DFT results

Task: estimate the WC result for MnAg3 (Pm-3m) (remark: not the ground state).
Answer: net magnetic moment μ 1.1 Bohr magnetons per atom

Task: estimate the sX-LDA result for Ag2Cr3TaS8 (R-3m) (120° magnetic order).
Answer: net magnetic moment μ 0.0 Bohr magnetons per atom

Q: What does HSE give for Fe3PtNi2 (Pmma)?
A: The net magnetic moment μ is 1.8 Bohr magnetons per atom.

Task: estimate the HISS result for CrAu4 (I4/m) (↑↑↓ spin order).
Answer: net magnetic moment μ 0.3 Bohr magnetons per atom

Q: What does r²SCAN give for HNiOF (R3m) (spins parallel)?
A: The net magnetic moment μ is 0.5 Bohr magnetons per atom.

Q: What does GGA-PBEsol give for K2MnGeF6 (R-3) (parallel magnetic moments)?
A: The net magnetic moment μ is 0.5 Bohr magnetons per atom.

Task: estimate the GGA-PBEsol result for VRhTe (F-43m).
Answer: net magnetic moment μ 0.7 Bohr magnetons per atom

Q: What does MS0 give for Ag2Sb2MnS6 (C2/m)?
A: The net magnetic moment μ is 0.4 Bohr magnetons per atom.

Task: estimate the PBEsol+D3(BJ)-ATM result for VZnGa (P63/mmc).
Answer: net magnetic moment μ 0.3 Bohr magnetons per atom

Q: What does HSE give for ordered RbMo0.5W0.5Cl6 (R-3m) (+4.5% biaxial (0001) strain at constant perpendicular cell length)?
A: The net magnetic moment μ is 0.0 Bohr magnetons per atom.

Q: What does GGA-PBEsol give for Ba3NiN2O (P4/mmm)?
A: The net magnetic moment μ is 0.3 Bohr magnetons per atom.

Q: What does HSEsol give for Ir3Co4Ru (Cm)?
A: The net magnetic moment μ is 1.2 Bohr magnetons per atom.

Q: What does HISS give for Zr2MnPt9 (P4/mmm)?
A: The net magnetic moment μ is 0.5 Bohr magnetons per atom.

Q: What does DFT-LDA give for K2OsBr6 (Fm-3m) (+2% uniaxial strain along [111])?
A: The net magnetic moment μ is 0.2 Bohr magnetons per atom.

Q: What does GGA-PBEsol give for IrNi7 (Fm-3m) (+3% uniaxial strain along [001], other dimensions held)?
A: The net magnetic moment μ is 0.5 Bohr magnetons per atom.

Q: What does optB88-vdW give for CuTiF6 (Immm) (on the lattice of CuZrF6)?
A: The net magnetic moment μ is 0.0 Bohr magnetons per atom.